FeGaAl (Fdd2, no. 43) was studied in DFT-r2SCAN, where its volume equals 13 Å3/atom.